First-principles data

formula; symmetry; case; functional; remark; result
NiSi; Pnma; substitutional Ag impurity at the Ni site (Ag_Ni); PBEsol + defect scattering theory; not checked against measurements; average residual resistivity per at.% over crystal directions, dilute limit 1.59 μΩ cm per at.%
SiO2(101) surface in the α-cristobalite phase with a silanol number of 4.9 OH/nm² (single silanols); -; "etch step (*O)3TiF + HF(g) + H2O(g) → (*O)2TiF2···*OH + H2O(g) (HF adding across the Ti-O back bond, with H2O as the proton's relay; Ti in place of the reacting Si atom), computational cell spanning 1.63 nm² in the surface plane"; rev-vdW-DF2//r²SCAN+rVV10; "r2SCAN+rVV10 missed its lab check on barriers; a lower adsorbed state, with the proton already passed, may exist"; intrinsic activation barrier (referenced to the adsorbed reactants) 0.19 eV
adsorbate-free Ru(0001) surface; -; ordered monolayer of the carboxylic acid C9H18O2 (R-COOH → RCOO* + ½ H2, R = octyl); r²SCAN+rVV10 on rev-vdW-DF2 geometries; this kind of calculation missed its lab check; molecular areal density of lowest energy per molecule (candidates 3.97, 4.54 and 5.29) 4.54 molecules/nm²
AuAl2; Fm-3m; bound O–vacancy pair, with the vacancy on the Al site,; r2SCAN; not checked against measurements; "log₁₀ c_v for 50% O trapping at 100 °C (c_v in vacancies per host atom) -12.9; log₁₀ c_v for 50% O trapping at 400 °C (c_v in vacancies per host atom) -7.2; log₁₀ c_v for 50% O trapping at 800 °C (c_v in vacancies per host atom) -4.6"
gas-phase reaction MoO2Cl2 + SiH4 → MoO2HCl + SiH3Cl; -; -; ωB97M-V//PBE0-D3(BJ); not checked against measurements; "ΔH(298 K) of reaction 38.8 kJ/mol; ΔG (298 K, 1 bar) 32 kJ/mol; ΔG (500 K, 1 bar) 27 kJ/mol; ΔG (700 K, 1 bar) 22 kJ/mol"
lone Bi ad-atom on Cu(111); -; -; RPBE; the same calculation in r2SCAN+rVV10 missed its lab check on barriers; minimum activation energy for surface diffusion by hopping 0.035 eV
CH2CH* → C2H2* + H* on the Sc/Si-terminated ScSi(010) surface (lattice constants c < a < b); -; -; harmonic transition-state theory on RPBE//rev-vdW-DF2; -; "log10 of the rate constant of the forward reaction in s⁻¹ at 200 °C -1.5; log10 of the rate constant of the forward reaction in s⁻¹ at 300 °C 0.8; log10 of the rate constant of the forward reaction in s⁻¹ at 400 °C 2.5"
dissociation of adsorbed CCHCHCCCHO into adsorbed CCHCHCCCO and H on Ir(211); -; -; r²SCAN+rVV10//rev-vdW-DF2; the same calculation in rev-vdW-DF2 missed its lab check; reaction barrier measured from the adsorbed reactant 0.85 eV
a-InGaZnO (In:Ga:Zn = 3:1:1); -; "O atom (bonded to 2 In, 1 Ga and 1 Zn; 3.57 Å from the defect) at an O vacancy holding two H (charge 0; as two H on metals; the missing O was bonded to 3 In; nearest metals In at 2.0 Å, In at 2.2 Å, In at 2.5 Å, Zn at 2.6 Å and In at 3.6 Å)"; r2SCAN; "not checked against measurements; a learned potential made the glass; with the core hole its sign may differ"; "initial-state O 1s core-level shift (CLS) from the mean O binding energy in the defect-free film 0.03 eV; initial-state contribution to the O 1s binding energy shift, referenced to the same atom with no defect present 0.09 eV"
beta-Si3N4; -; substitutional Cr impurity at the Si site (Cr_Si), charge -1, spin 3/2, about Cs symmetry, nucleus: Si with 4 N at 1.68 to 1.76 Å, 3.0 Å from the atom with the most spin, mean of 2 alike; HSE06; the isotropic part lacks core polarization; "²⁹Si principal hyperfine coupling constant (smallest in magnitude) -2.20 MHz; ²⁹Si principal hyperfine coupling constant (intermediate in magnitude) -2.59 MHz; silicon-29 hyperfine interaction along the principal axis of strongest coupling -4.64 MHz"
Ba3Ge2N2; P2_1/m; r2SCAN-optimized geometry with lattice parameters b < a < c; r2SCAN; without dispersion, so weakly bound layers or chains may lie too far apart; average Fermi velocity 4.43 ×10⁵ m/s
tetragonal perovskite BaTiO3; -; substitutional H impurity at the O site (H_O), 1b site, 2-fold coordinated by Ti, average neighbour distance 2.05 Å, at the chemical potentials giving the lowest formation energy, μ_H = -0.71 eV and μ_O = -5.39 eV referenced to the elements; r²SCAN with HSE06 band edges + a polaron self-interaction correction; "the perfect host is probably unstable at 0 K; not checked against measurements"; formation energy at the VBM for charge state 0 -0.19 eV
dissociative electron attachment to gas-phase ZnHCl yielding ZnH⁻ + Cl; -; -; PBE0-D3(BJ)//ωB97X-D3(BJ); not checked against measurements; thermodynamic threshold energy at 0 K 3.79 eV
gas-phase reaction WO2(NEtMe)2 → WO2(NEtMe) + NEtMe; -; -; a collision-limit estimate on CCSD(T)//PBE0-D3(BJ); not checked against measurements; "log10 of an upper bound on the high-pressure rate constant in s⁻¹ at 200 °C -20.2; log10 of an upper bound on the high-pressure rate constant in s⁻¹ at 300 °C -13.1; log10 of an upper bound on the high-pressure rate constant in s⁻¹ at 400 °C -8.2"
a-InGaZnO (In:Ga:Zn = 2:2:1); -; O atom (bonded to 1 In and 2 Ga at 1.85 to 2.15 Å), undefected host, quenched structure no. 5; r2SCAN; "such values missed their lab check; a learned potential made the glass"; "¹⁷O QCC (C_Q) 5.47 MHz; EFG tensor asymmetry 0.24"
clean AlN(10-10); -; reaction Ge (adatom) + Al (top layer) → Ge (top layer) + Al (adatom) (an adatom's exchange into the top layer), 1.23 nm² cell; r²SCAN+rVV10; -; minimum possible magnitude of the imaginary frequency at the saddle point 92 1/cm
gaseous cyclo[C(CCH)CHCHCHCHCH]; -; partial pressure 10 Pa in 100 Pa of N2; unimolecular rate theory on ωB97M-V//PBE0-D3(BJ); "this method missed its lab check on main-group rates; faster routes may be missing"; "lg(k_upper / s⁻¹) at 100 °C, one-step unimolecular decomposition, sum over channels -49.2; lg(k_upper / s⁻¹) at 200 °C, one-step unimolecular decomposition, sum over channels -35.1; lg(k_upper / s⁻¹) at 300 °C, one-step unimolecular decomposition, sum over channels -25.9; lg(k_upper / s⁻¹) at 400 °C, one-step unimolecular decomposition, sum over channels -19.4"
a-Ta2O5 with 4.7 surface OH sites per nm²; -; "band of the Ta-O stretch of OH bonded to Ta (mixed with the bend of OH bonded to Ta; the lower in wavenumber of 2 such; one mode per cell), cell covering 1.3 square nanometres"; rev-vdW-DF2; "not checked against measurements; one small patch, and a learned potential made the glass; less sure, as it couples to atoms that were held"; infrared intensity per cell for polarization perpendicular to the surface 24 km/mol
gaseous SiH2(SH); -; name: dihydrido(sulfanyl)silicon; ωB97X-D3(BJ); -; "energy of zero-point vibrations 0.680 eV; lowest vibrational frequency in the harmonic approximation 240 1/cm; maximum harmonic vibrational wavenumber 2755 1/cm"
gaseous Ir(C4H6); -; name: (butadiene)iridium; ωB97M-V//ωB97X-D3(BJ); -; "Ir 6s contribution to the hole orbital after ionisation without geometry relaxation 47 %; C 2p contribution to the hole orbital after ionisation without geometry relaxation 24 %; Ir 5d contribution to the hole orbital after ionisation without geometry relaxation 22 %; hole-orbital weight outside the occupied free-atom shells (vertical ionization) 6 %; r.m.s. radius of the orbital that loses an electron on vertical ionisation 1.9 Å"
m-HfO2; -; substitutional Ni impurity at the Hf site (Ni_Hf), charge -1, spin 1/2, about C1 symmetry, nucleus: Hf with 7 O at 2.04 to 2.25 Å, 3.78 Å from the atom with the most spin; PBEsol on HSE06 geometries; "hardly checked against measurements for such a metal; the ground state is unsure; the isotropic part lacks core polarization"; "isotropic component of the ¹⁷⁷Hf hyperfine tensor -0.72 MHz; b(¹⁷⁷Hf) in A∥ = a + 2b -0.31 MHz"
amorphous In-Ga-Zn oxide (In:Ga:Zn = 1:1:2); -; "Ga atom (bonded to 5 O; 3.01 Å from the defect) at interstitial H (charge -1; as H on metal; nearest metals Zn at 1.8 Å, In at 1.9 Å, Zn at 2.9 Å, Ga at 3.0 Å and Zn at 3.2 Å)"; LAK on r²SCAN geometries; "such values missed their lab check; a learned potential made the glass; usually not the lowest form at this charge"; ⁷¹Ga QCC (C_Q) 24.7 MHz
gas-phase reaction Hdmap → CH3N(CH2)CH3 + CH3CHOH; -; Hdmap: 1-dimethylamino-2-propanol; PBE0-D3(BJ); not checked against measurements; "enthalpy change for the reaction at 298 K 313.7 kJ/mol; ΔrS at 298 K, 1 bar 209 J/(mol K)"
the reaction MoO(NH)(OH)Cl2* → MoO(NH)(OH)Cl* + Cl* on Mo/N-terminated β-Mo2N(001); -; -; r²SCAN+rVV10//rev-vdW-DF2; the same calculation in rev-vdW-DF2 missed its lab check; reaction barrier measured from the adsorbed reactant 0.05 eV
gaseous Ir(acac)(CO)2; -; acac: acetylacetonato; PBE0-D3(BJ); -; "R(Ir-O), central atom-ligand 2.024 Å; R(Ir-C), central atom-ligand 1.832 Å; intrinsic atomic orbital charge on the central Ir 0.55 e; net Bader charge on the Ir center 0.84 e"
bare Co(0001); -; "surface Co atom (bonded to 9 Co, and to C of the adsorbate; 0.1 Å above the adsorbate-free surface's top heavy atom; one of 2 alike) beside reacted AlEt3 (split into C4H10Al (on Co) and C2H5 (on Co)), coverage 1.19 per nm²"; PBEsol ΔSCF on r²SCAN+rVV10 geometries; "its lab check passed, but had no case like this; other products may be lower; about the mean of a spin-split line"; cobalt 2p3/2 core-electron binding energy shift (ΔCEBE) from the same level in the substrate -0.13 eV
F on O's site in amorphous In-Ga oxide (In:Ga = 1:5); -; at an O site originally bonded to Ga at 1.85 Å, Ga at 1.85 Å, Ga at 1.89 Å, Fermi level at the conduction band minimum, against ½F2 and ½O2; HSE06 (relaxed in HSE06); "a learned potential made the glass; not checked against measurements; one site in one model; the ion has left its site, so it's more like an interstitial near a neutral vacancy"; E_f (q = -1) 0.75 eV
CO adsorbed on a-Si2N2O (1.7 NH2 nm⁻², 3.4 OH nm⁻², 3.4 NH nm⁻²); -; adsorbed without dissociation, 0.85/nm²; r²SCAN+rVV10; "one small patch, and a learned potential made the glass; the surface is metastable, as it has a lower form; at best metastable, as a reacted form is lower in r2SCAN+rVV10"; "adsorption-induced deformation energy of the surface 0.00 eV; molecular deformation energy on adsorption 0.00 eV; interaction energy of the strained adsorbate and surface in the distortion/interaction analysis -0.24 eV; adsorption energy contribution from nonlocal vdW correlation -0.12 eV; ΔZPVE upon adsorption 0.03 eV; top harmonic vibrational wavenumber of the adsorbate 2192 1/cm"
Ga-As bond breaking by H3PO4(aq) in GaAs modeled as a Ga(OH)2(H2O)-AsH2 cluster; -; 6 additional explicit H₂O, etchant at 1 mol L⁻¹, path starting with binding of the new group at the metal center; r²SCAN-D4/SMD//B3LYP-D4; "this method missed its lab check; the change with temperature is unreliable; the metal has fewer neighbors than in many solids, so may react far more easily than its film; the metal may hold too few waters; ωB97M-V's barriers on metals are below measured ones"; "common logarithm of the transition-state theory (TST) rate per bond per second in 1 molar etchant at 80 °C 2.8; common logarithm of the transition-state theory (TST) rate per bond per second in 1 molar etchant at 160 °C 4.6"
CuAl; C2/m; substitutional Co impurity at the Cu site (Co_Cu), the 4i Cu position whose shortest interatomic distance is 2.38 Å, to Al, lattice parameter β = 125°; r2SCAN; -; "relaxation volume V_rel calculated with a supercell of 240 lattice sites -2.5 Å^3; d_min(defect–Al) 2.31 Å; Bader charge on the Co point-defect atom -2.95 e"
a-InGaZnO4 cooled at a rate of 3 × 10¹² K/s; -; "In atom (bonded to 5 O; to 6 O without the defect; 2.51 Å from the defect) at interstitial H (charge -1; as a hydroxyl; nearest metals Ga at 2.2 Å, In at 2.5 Å, Zn at 2.6 Å, Ga at 2.7 Å and Ga at 2.8 Å)"; r2SCAN; "such values missed their lab check, which had only other elements; a learned potential made the glass; it may ionize in a larger cell; metals trap two of the electrons, and in HSE06 such forms are almost never as stable as charge +1; includes a lasting rearrangement of the glass"; "¹¹⁵In quadrupolar coupling constant C_Q 246 MHz; EFG tensor asymmetry 0.67"
transition state of the gas-phase silylation Pt(acac)2 + SiH4 → Pt(SiH3)(acac) + Hacac; -; "singlet path, step 1 of 2; Hacac: acetylacetone (enol), acac: acetylacetonate"; ωB97X-D3(BJ); -; "d(Pt–O) for the bond broken by the reaction 1.98 Å; MBO(Pt–O) for the bond broken during the reaction 0.85; d(H–Si) for the bond broken by the reaction 1.55 Å; MBO(H–Si) for the bond broken during the reaction 0.77; d(Pt–Si) for the bond formed by the reaction 2.64 Å; MBO(Pt–Si) for the bond formed during the reaction 0.37"